[r²SCAN+rVV10] ReO3Me adsorbed on α-cristobalite SiO2(101) with 4.9 single silanols per nm², coverage 0.61 per nm², intact: shortest Re_ads–O_surf bond distance = 2.81 Å, length of the shortest O-H···O H-bond, measured from the surface H atom to the acceptor = 1.88 Å, largest Δr(Re–O) upon adsorption = 0.026 Å, largest Δr(C–H) upon adsorption = -0.004 Å, largest Δr(Re–C) upon adsorption = 0.003 Å